DFT results

According to PET-OMat-S (machine-learned potential), AgSbS (space group Pmn21) has a formation energy of -0.03 eV/atom.
At the DFT (PBEsol) level, Mo2TaTi (space group C2/m, no. 12) (remark: without LO-TO splitting) shows a highest zone-center phonon of 256 cm-1.
At the r2SCAN meta-GGA level, C3La4 (space group I-43d, no. 220) shows a density of 6.383 g/cm³, a mean distance to the nearest neighbour of 2.570 Å, a lattice constant a of 8.507 Å and a mean distance from the La site to its 3 nearest neighbours of 2.570 Å.
According to HSE06 hybrid DFT, CoMnZn4 (space group P4/mmm, no. 123) (remark: doubtful; without LO-TO splitting) has a highest zone-center phonon of 220 cm-1.
According to HSE06 hybrid DFT, ordered LiGaSTe0.5Se0.5 (space group C2, no. 5) has a calculated band gap of 3.37 eV.
According to MACE-MPA-0 (machine-learned potential), CGe3HfNbSi2 (space group Cm, no. 8) (remark: without LO-TO splitting) has a highest zone-center phonon of 526 cm-1.
According to EAM (force field), Au3Ni3Pd2 (space group C222, no. 21) has a shear modulus (Hill average) of 37.03 GPa, a Young's modulus (Hill average) of 103.0 GPa, a highest zone-centre vibration of the computed cell of 199.4 cm⁻¹, an energy of mixing from Ni3Pd and Au3Pd in the I4/mmm structure of -13.85 meV/atom, a Poisson's ratio (Hill average) of 0.390 and a longitudinal speed of sound in a polycrystal of 3.814 km/s.
As measured, CdS (α (hexagonal), P63mc) has a formation enthalpy of -162 kJ/mol (298 K). At the HSE06 hybrid DFT level, CdS (space group P3221) (remark: doubtful: it includes the strain energy of another functional's geometry) shows a formation energy of -0.65 eV/atom.